{"formula": "reaction Ta((CH3)3CN)(N(CH3)2)3* → Ta((CH3)3CN)(CH3NCH2)(N(CH3)2)2* + H* on Al-terminated Al3Ta(110)", "xc": "harmonic transition-state theory on RPBE//rev-vdW-DF2", "remark": "the barrier may be too low, as DFT didn't follow the whole path", "log10 of the backward rate constant in s⁻¹ (300 °C, per site at unit coverages)": 2.5, "log10 of the reaction probability per collision from the gas (300 °C)": -24.5}
{"formula": "(100) HfF4 surface", "case": "reaction Hf* + 4 F* + 2 HI(g) → Hf vacancy + HfF2I2(g) + 2 HF(g) at a top Hf atom (originally bonded to 6 F), 1.52 nm² cell", "xc": "ωB97M-V//r2SCAN+rVV10", "remark": "r2SCAN+rVV10 missed its lab check on which materials etch", "overall reaction energy per atom removed [eV]": 4.35}
{"formula": "an isolated pair of neutral Xe and Pt atoms", "case": "lowest electronic state found, relative to the separate atoms", "xc": "scalar-relativistic LDA", "remark": "not checked against measurements", "interaction energy (0.9 Å apart) [eV]": 537.6, "interaction energy (1 Å apart) [eV]": 338.5, "interaction energy (1.1 Å apart) [eV]": 213.8}
{"formula": "isolated slab with 8 metal-atom layers built from bulk ferroelectric Pca21 HfO2 in the (101) orientation", "case": "polar axis c, with 3 × (O replaced by 2 F) on each face per 36 Å² cell", "xc": "r2SCAN+rVV10", "remark": "not checked against measurements; it may have no barrier to the lower form; only metastable", "mean bond length of O bound to 3 cations (at the polarization's positive face) [Å]": 2.06, "mean Bader charge of O bound to 3 cations (at the polarization's positive face) [e]": -1.26}
{"formula": "Al1 Sc1", "sg": "Pm-3m, #221", "case": "F bound to the Sc vacancy, F next to 2 Al and 3 Sc, including the vacancy's formation, F taken from F2 gas, removed Sc referred to the pure element", "xc": "r2SCAN+rVV10 on rescaled r2SCAN geometries", "remark": "not checked against measurements", "solution energy (without zero-point energy) [eV]": -2.23, "solution energy (with zero-point energy from r2SCAN) [eV]": -2.22}
{"formula": "pseudomorphic Ru/Ni(111)", "xc": "r2SCAN+rVV10", "remark": "this method missed its lab check on wetting", "energy per atom to add monolayer 1 from the unstrained bulk metal (negative if it wets) [eV]": 0.83, "energy per atom to add monolayer 2 from the unstrained bulk metal [eV]": 0.70, "energy per atom to add monolayer 3 from the unstrained bulk metal [eV]": 0.77, "change in surface energy from the first monolayer, against the bulk metal [J/m²]": 2.57, "binding energy per atom of the first monolayer against free atoms (positive if bound) [eV]": 5.84, "energy per atom to bury the first monolayer under the substrate's top layer [eV]": 0.04}
{"formula": "non-crystalline Al2O3", "case": "one N2 molecule, at one cell's bottleneck, centred 1.65 Å from the nearest atom of the undisturbed glass, closest contact N to Al 1.89 Å, at the transition state", "xc": "r2SCAN+rVV10", "remark": "a learned potential made the glass; bonds of the glass change; for the intact gas, which may also react with the glass; the gas only turns or shifts at the saddle; the gas is partly an ion, which semilocal DFT favours; a lower path may be missing", "harmonic wavenumber of the guest with the glass held still (highest mode) [cm-1]": 2480, "harmonic wavenumber of the guest with the glass held still (2nd highest mode) [cm-1]": 470, "harmonic wavenumber of the guest with the glass held still (3rd highest mode) [cm-1]": 420, "harmonic wavenumber of the guest with the glass held still (4th highest mode) [cm-1]": 410, "harmonic wavenumber of the guest with the glass held still (5th highest mode) [cm-1]": 350}
{"formula": "Mo at the (10-11)[1-210] symmetric tilt grain boundary in hcp Ru", "case": "one solute atom per 0.66 nm²", "xc": "DFT (r2SCAN)", "remark": "only its sign was checked against measurements", "Rice-Wang change in the work of separation per solute atom (negative if embrittling) (solute left where the cleavage finds it) [eV]": 0.37, "change in the work of separation per area (solute left where the cleavage finds it) [J/m²]": 0.09}